Calculated properties

Compound, Theory, Remark, Rate per path of exchange with a surface atom (25 °C) [s⁻¹], Rate per path of exchange with a surface atom (100 °C) [s⁻¹], Rate per path of exchange with a surface atom (250 °C) [s⁻¹], Rate per path of exchange with a surface atom (400 °C) [s⁻¹]
single Ru adatom on one layer of pseudomorphic Ag on W(110), transition-state theory on r²SCAN+rVV10, "not checked against measurements; the clean slab's structure differs between functionals; the added element's arrangement is assumed; the prefactor is assumed, and may be tenfold off", 0.088, 44, 51000, 2.6e+06